[r2SCAN+rVV10] hydroxylated (101) face of α-cristobalite SiO2 with 4.9 OH nm⁻² present as single silanols, loss peak (mostly the O-H stretch of weakly hydrogen-bonded OH bonded to Si; the lower in wavenumber of 2 such) in the infrared difference spectrum (after less before, reacting groups only, field normal to the surface, 20 cm-1 line width) of the step O-H* + Hf(OMe)4 → O-Hf(OMe)3* + MeOH, 1.6 nm² surface cell (remark: such values missed their lab check in r2SCAN+rVV10; the product may have lower forms): harmonic frequency ω = 3697 cm⁻¹